Calculated properties

With rVV10, we obtain for trigonal SrPbCu2O2Se2 in P3m1, trigonal a bulk modulus B0 of 60 GPa.

Calculations on hexagonal AgCu intermetallic in P6_3/mmc, hexagonal with BLYP yield a DOS within ~0.2 eV of EF of 0.295 states/eV per atom and a Fermi-surface average of vF of 8.557 10⁵ m/s.

Calculations on monoclinic TeSe2 in C2/m, monoclinic (uniaxially strained by +1% along [001]) with optPBE-vdW (remark: without LO-TO splitting) yield an ω_max(Γ) of 189 cm⁻¹.

With r²SCAN+rVV10, we obtain for rhombohedral RbGeP in R3m, rhombohedral a me* of 0.34 mₑ.

Calculations on monoclinic gold cadmium aluminum sulfide (AuCdAlS3) in Cm, monoclinic with DFT (PBEsol) yield a lowest q = 0 optical phonon frequency ν_opt (minus sign if imaginary) of -35.87 cm⁻¹.

Calculations on L12 CrNi3 in Pm-3m, cubic (ε = +2% along [001], all other strain components zero) with DFT (PBEsol) (remark: without LO-TO splitting) yield an ω_max(Γ) of 277 cm⁻¹.

With hybrid DFT (HSE06), we obtain for orthorhombic scandium cobalt iridium boride (ScCoIr2B2) in Cccm, orthorhombic (+2% biaxial strain parallel to (010), zero out-of-plane strain) a strain energy of 17.74 meV/atom and an average in-plane stress (tensile positive) of 11.32 GPa.

Calculations on tetragonal Ti4WRu3 intermetallic in P4/mmm, tetragonal with DFT (r2SCAN) yield a DOS within ~0.2 eV of EF of 0.495 states/eV per atom.

Calculations on monoclinic Mg4TaPN6 in Cm, monoclinic with DFT (PBEsol) (remark: without LO-TO splitting) yield an ω_max(Γ) of 922 cm⁻¹.

When SrO (phase not stated) is measured, the Poisson's ratio is 0.208 (80 K, Hill average of single-crystal elastic constants). Calculations on SrO in P63/mmc with PET-OMAD-S (machine-learned potential) yield a C44 of 42.68 GPa and a ν_VRH of 0.350.

Calculations on hexagonal ordered LuCl1.5I1.5 in P-6, hexagonal with SG4 yield a mean electronic dielectric constant ε∞ of 4.434 and an isotropically averaged refractive index n(λ → ∞) of 2.106.

With DFT (r2SCAN), we obtain for rhombohedral aluminum gallium arsenide (Al2GaAs3) in R3, rhombohedral a volume per atom of 23 Å³/atom.

With HSE12s, we obtain for trigonal copper hafnium phosphide (Cu2HfP2) in P-3m1, trigonal (external pressure of 2 GPa) a DOS within ~0.2 eV of EF of 0.074 states/eV per atom.

With SG4, we obtain for tetragonal Hf3Ru2Cu intermetallic in P4/mmm, tetragonal an enthalpy of formation of -0.6 eV atom⁻¹.

Calculations on wurtzite CdTe in P63mc (+3% biaxial strain in the (11-20) plane, other dimensions held) with PBEsol+D3(BJ) yield a strain energy of 18.55 meV/atom and an average in-plane stress (tensile positive) of 2.763 GPa.

With MS1, we obtain for monoclinic SnGe3Se3Te in Pm, monoclinic (-0.8% (001) biaxial strain) a computed direct band gap of 0.698 eV.